Calculated properties

compound, space group, case, functional, remark, result
rhombohedral Sc2Ag2C (scandium silver carbide), R-3m, "(11-20)-oriented surface, 9.7 Å thick film", HSEsol, doubtful: it includes the strain energy of another functional's geometry, E_surf 1.4 J/m2
monoclinic NpSeO5, P2_1/m, -, TM, -, magnetization M 0.1 μB/atom
(110)-oriented cubic intermetallic MnFe2Ga surface, Fm-3m, 7.9 Å thick film, DFT-PBEsol, not the ground state, electronic DOS in a window of about ±0.2 eV centered on the Fermi energy 1.235 states/eV per atom; spin polarisation of the electronic states near the Fermi level 8.28 %; largest on-site spin moment 2.135 Bohr magnetons
Sr2V2O7 (strontium vanadium oxide), -, "thin (110)-oriented layer, ca. 12 Å thick, in the ordered crystal's own setting, outermost O sites occupied by Se", hybrid DFT (HSE06), -, electron affinity (EA) 3.7 eV
RuI3, P63/mcm, "neutral O interstitial, 24-atom cell", vdW-DF-cx, "doubtful: the cells may differ in a second way, such as a distortion that only some of them made, so their differences needn't come from the stated change", electronic DOS in a window of about ±0.4 eV centered on the Fermi energy 0.710 states/eV per atom
monoclinic MgSn4ZnO6 (magnesium tin zinc oxide), Cm, -, HSE06+D3, -, calculated energy band gap 1.3 eV
tetragonal intermetallic Sr2CaAu4Ga3, P-4m2, -, DFT (r2SCAN), -, electronic DOS in a window of about ±0.4 eV centered on the Fermi energy 0.463 states/eV per atom
LaSeCl, Pnma, "(100) surface, 15.0 Å film", DFT (r2SCAN), -, electron affinity (EA) 4.4 eV